## bare RuAl(110), surface Ru atom (bonded to H, 6 Al and 4 Ru; level with the adsorbate-free surface's top heavy atom; one of 2 alike) beside intact adsorbed HNEt2, coverage 1.00 per nm²
r2SCAN ΔSCF on r2SCAN+rVV10 geometries results
remark: its lab check passed, but had no case like this
Ru 3d5/2 BE shift from the substrate signal: -0.13 eV
Ru 3d5/2 initial-state shift vs. the substrate line: -0.02 eV
screening component of the substrate-referenced ruthenium 3d5/2 binding-energy shift: -0.11 eV